orthorhombic GaAl3SbAs3 (space group Amm2) | PET-OMat-S (machine-learned potential) | longitudinal wave velocity of the polycrystalline aggregate: 5.081 km s⁻¹ | polycrystalline transverse sound velocity: 2.939 km s⁻¹ | Debye temperature ΘD from the average sound velocity: 330.9 K